Simulation summary

According to PET-OMat-S (machine-learned potential), the (001) surface plane of MnTe$_{2}$ (space group Pa$\bar{3}$) (9.6 Å slab) has a surface energy per unit area of 0.48 J/m^2.
At the PET-OMat-S (machine-learned potential) level, the (11-20) surface of HgZnS2 (space group R3m) (6.0 Å film) shows a surface energy per unit area of 0.25 J/m^2.
At the r2SCAN+rVV10 level, the (110) surface plane of AlCuCoTi (space group P4mm) (4.0 Å slab) (remark: doubtful: it includes the strain energy of another functional's geometry) shows a surface energy per unit area of 2.00 J/m^2.
According to SevenNet-0 (machine-learned potential), the (11$\bar{2}$0) surface plane of Al$_{3}$CuPt (space group P3m1) (6.3 Å slab) has a surface energy per unit area of 0.98 J/m^2.
At the r2SCAN+D3(BJ)-ATM level, the (110) surface plane of Zn$_{4}$MgO$_{5}$ (space group I4/mmm) (8.5 Å slab) (remark: doubtful: it includes the strain energy of another functional's geometry) shows a surface energy per unit area of 1.07 J/m^2.
According to GGA-PBE, the (010) surface plane of orthorhombic PtSi (space group Pnma) (3.6 Å slab) (remark: doubtful: it includes the strain energy of another functional's geometry) has a surface energy per unit area of 1.12 J/m^2.
At the optB88-vdW level, the (10$\bar{1}$0) surface plane of PtSb$_{2}$ (space group P$\bar{3}$m1) (6.9 Å slab) (remark: doubtful: it includes the strain energy of another functional's geometry) shows a surface energy per unit area of 0.78 J/m^2.
According to GGA-PBE, the (110) surface of TiO2(B) (space group C2/m) (3.6 Å film) (remark: doubtful: it includes the strain energy of another functional's geometry) has a surface energy per unit area of 0.49 J/m^2. Experimentally, TiO2 (rutile, P42/mnm) has a mean surface energy of 2.2 J/m² (anhydrous surface).
At the LDA level, the (110) surface plane of orthorhombic tridymite (SiO$_{2}$) (space group C222$_{1}$) (13.1 Å slab) (remark: doubtful: it includes the strain energy of another functional's geometry) shows a surface energy per unit area of 1.92 J/m^2. In the lab, SiO2 (phase not stated) shows a mean surface energy of 0.2577 J/m² (powder, filler surface in air, sum of dispersion and polar components, gravimetric wetting measurement).
At the PBE+D3 level, the (11$\bar{2}$0) surface plane of Al$_{2}$AsBi (space group P3m1) (6.4 Å slab) (remark: doubtful: it includes the strain energy of another functional's geometry) shows a surface energy per unit area of 0.55 J/m^2.
According to PET-OMat-S (machine-learned potential), the (110) surface plane of zincblende AlP (space group F$\bar{4}$3m) (17.5 Å slab) has a surface energy per unit area of 0.89 J/m^2.
At the r²SCAN level, the (11$\bar{2}$0) surface plane of Ni$_{2}$AsSb (space group P$\bar{6}$m2) (5.6 Å slab) shows a surface energy per unit area of 1.09 J/m^2.